First-principles data

Within optB88-vdW on rev-vdW-DF2 geometries, an ordered monolayer of the amine C4H11N (R-NH2 → RNH2*, R = butyl) on pristine Cu(111) (4.55 × 10¹⁴ molecules/cm², 1 per cell) (remark: not checked against measurements; noisy by about 0.05 eV) is found to have a substrate work function before coating of 5.10 eV.

Within optB88-vdW on rev-vdW-DF2 geometries, an ordered monolayer of the phosphonic acid C12H24F3O3P (R-PO(OH)2 → RPO3H* + ½ H2, R = 12,12,12-trifluorododecyl) on pristine W(110) (4.04 × 10¹⁴ molecules/cm², 2 per cell) (remark: not checked against measurements; noisy by about 0.05 eV) is found to have a substrate work function before coating of 5.07 eV.

An ordered monolayer of the carboxylic acid C9H18O2 (R-COOH → RCOO* + ½ H2, R = octyl) on bare Mo(110) (4.09 molecules per nm², 2 per cell) was studied in BEEF-vdW on rev-vdW-DF2 geometries (remark: not checked against measurements), where its substrate work function before coating equals 4.79 eV.

An ordered monolayer of the phosphonic acid C18H39O3P (R-PO(OH)2 → RPO3H* + ½ H2, R = octadecyl) on pristine Au(111) (3.92 × 10¹⁴ molecules/cm², 2 per cell) was studied in optB88-vdW on rev-vdW-DF2 geometries (remark: not checked against measurements; noisy by about 0.05 eV; without the herringbone reconstruction), where its substrate work function before coating equals 5.51 eV.

Within optB88-vdW on rev-vdW-DF2 geometries, an ordered monolayer of the thiol C11H24S (R-SH → RS* + ½ H2, R = undecyl) on bare Ru(0001) (3.97 molecules per nm², 1 per cell) (remark: not checked against measurements; noisy by about 0.05 eV) is found to have a substrate work function before coating of 5.32 eV.